Hf2TiC3 (P-3m1), (10-10) surface, 11.1 Å film; PBE; electronic density of states near the Fermi level (within about 0.2 eV): 0.446 states/eV per atom